Calculations on the reaction O-H* + HfCl4 → O-HfCl3* + HCl at a full inhibitor layer of butanethiol (bound by BuSH + OH* → C4H9S* + H2O; 3.8 per nm²), less one molecule per cell, on hydroxylated monoclinic HfO2(-111) slab with a terminal OH density of 2.3 nm⁻² and a bridging OH density of 2.3 nm⁻² (1.31 nm² cell, gas at 10 Pa) with transition-state theory on optB88-vdW//r²SCAN+rVV10 (remark: not checked against measurements; from a constrained structure, not a true saddle; with estimated vibrations) yield an Ea(from adsorbed state, 250 °C) in the Arrhenius rate law of 0.64 eV, a base-10 logarithm of the unimolecular rate constant from the adsorbed state in s⁻¹ at 250 °C of 7.0, a base-10 logarithm of the reverse rate coefficient in s⁻¹ at 250 °C of 12.5 and a log10 γ (γ = reaction probability per collision) at 250 °C of 0.0.
Calculations on the reaction TiI4 → TiI3* + I* at a full inhibitor layer of aniline (bound by aniline → C6H6N* + ½ H2; 1.9 per nm²), less one molecule per cell, on clean Ru(0001) (1.57 nm² cell, gas at 10 Pa) with transition-state theory on optB88-vdW//r²SCAN+rVV10 (remark: not checked against measurements; an unconfirmed saddle; other bonds change too; with estimated vibrations) yield a base-10 logarithm of the reverse rate coefficient in s⁻¹ at 400 °C of 12.2 and a log10 γ (γ = reaction probability per collision) at 400 °C of 0.0.
Calculations on (cyclopentadienyl)trimethoxohafnium adsorbed on a full inhibitor layer of acetylacetone (enol) (bound by Hacac → C5H7O2* + ½ H2; 2.7 per nm²), less one molecule per cell, on clean Cu(111) (1.48 nm² cell) with optB88-vdW//r²SCAN+rVV10 (remark: not checked against measurements; the inhibitors move aside, over an unknown barrier) yield a molecular adsorption energy (negative if bound) of -0.81 eV.
Calculations on the reaction O-H* + HfCl4 → O-HfCl3* + HCl at a full inhibitor layer of (dimethylamino)trimethylsilane (bound by SiMe3(NMe2) + H* → SiC3H9* + C2H7N; 2.5 per nm²), less one molecule per cell, on SiO2(101) (α-cristobalite, 4.9 single SiOH/nm²) (1.63 nm² cell, gas at 10 Pa) with transition-state theory on ωB97M-V//r²SCAN+rVV10 (remark: not checked against measurements; from a constrained structure, not a true saddle; with estimated vibrations) yield a log10(r_net / s⁻¹) per site at 150 °C, competing reactions neglected of 4.1, a log10(r_net / s⁻¹) per site at 250 °C, competing reactions neglected of 4.1 and a log10(r_net / s⁻¹) per site at 350 °C, competing reactions neglected of 3.8.
With r²SCAN+rVV10, we obtain for tricarbonyl(trimethylenemethane)ruthenium adsorbed on a full inhibitor layer of CF3C2H4SH (bound by CF3C2H4SH → C3H4SF3* + ½ H2; 5.6 per nm²) on bare TiN(100) (1.78 nm² cell) (remark: not checked against measurements) a molecular adsorption energy (negative if bound) of -0.30 eV.
With transition-state theory on r²SCAN+rVV10, we obtain for the reaction C9H13O3Si* + H2O → SiPh(OMe)3 + OH* at a full inhibitor layer of trimethoxy(phenyl)silane (bound by SiPh(OMe)3 → SiC9H13O3* + ½ H2; 1.3 per nm²) on clean W(110) (1.48 nm² cell, gas at 10 Pa) (remark: this method missed its lab check on layers' densities and losses; a higher saddle may lie on the way; crowded by its periodic images; includes a rearrangement of the surface; some of the layer's molecules broke further as it was packed; the loss may only thin the layer) a log10(r_net / s⁻¹) per site at 150 °C, competing reactions neglected of -22.0, a log10(r_net / s⁻¹) per site at 250 °C, competing reactions neglected of -13.5, a log10(r_net / s⁻¹) per site at 350 °C, competing reactions neglected of -8.1 and a log10(r_net / s⁻¹) per site at 450 °C, competing reactions neglected of -5.5.
With ωB97M-V//r²SCAN+rVV10, we obtain for the reaction O-H* + MoO2(acac)2 → O-MoO2(acac)* + Hacac (MoO2(acac)2 = bis(acetylacetonato)dioxomolybdenum) on hydroxylated m-ZrO2(-111), bridging OH coverage 4.5 nm⁻² (1.33 nm² cell) (remark: not checked against measurements) an energy of the adsorbed products relative to the separated reactants of -2.76 eV, a reaction energy between isolated reactants and isolated products of -1.80 eV and a by-product desorption energy of 0.96 eV.
Calculations on the reaction O-H* + Si3H8 → O-SiH2(SiH3)* + SiH4 on OH-terminated amorphous Al2O3 (7.2 OH nm⁻²) (1.11 nm² cell, gas at 10 Pa) with transition-state theory on r²SCAN+rVV10 (remark: this method missed its lab check on sticking probabilities; one patch of a glass that a learned potential made; other bonds change too; the slab has a lower form; with estimated vibrations) yield a base-10 logarithm of the reverse rate coefficient in s⁻¹ at 250 °C of -5.7 and a log10 γ (γ = reaction probability per collision) at 250 °C of -8.7.